{"compound": "trigonal BGa2In5N8", "space_group": "P3m1", "method": "GGA-PBEsol", "cell volume per atom [A^3/atom]": 13.3}
{"compound": "rhombohedral Ag2MgMn2O6", "space_group": "R-3", "method": "r²SCAN", "direction-averaged hole mass mh (harmonic mean) [m_e]": 1.950, "largest single-site spin moment (m_max) [μ_B]": 2.891}
{"compound": "tetragonal CaO4Se", "space_group": "I41/a", "method": "LDA", "cell volume per atom [A^3/atom]": 11.8}
{"compound": "Mg5CrNi2O8", "space_group": "P4/mmm", "method": "OFR2", "magnetic moment per atom [μ_B/atom]": 0.44}
{"compound": "argyrodite ClLi6O5P", "method": "GGA-PBEsol", "B0 [GPa]": 65}
{"compound": "monoclinic S6Sn2W", "space_group": "C2/m", "system": "lattice parameters set to WV2S6 values", "method": "HLE17", "calculated electronic band gap [eV]": 0.00}
{"compound": "trigonal Hf2N4Zr3", "space_group": "P-3m1", "method": "GGA-PBEsol", "E_form [eV/atom]": -1.77}
{"compound": "PbFI", "system": "sheet, +1% uniaxial strain in its plane, at right angles to a shortest lattice vector", "method": "GGA-PBEsol", "electron affinity [eV]": 4.28}